Simulation summary

melt-quenched amorphous InGaZnO4 (quench rate 270 K/ps), O atom (bonded to 1 In, 1 Ga and 1 Zn; 2.71 Å from the defect) at interstitial H (charge -1; as H on metal; nearest metals Zn at 1.7 Å, In at 1.8 Å, Zn at 2.9 Å, Ga at 3.2 Å and In at 3.4 Å)
functional: LAK on r2SCAN geometries
remark: such values missed their lab check; a learned potential made the glass; usually not the lowest form at this charge; includes a lasting rearrangement of the glass
C_Q(¹⁷O): 3.79 MHz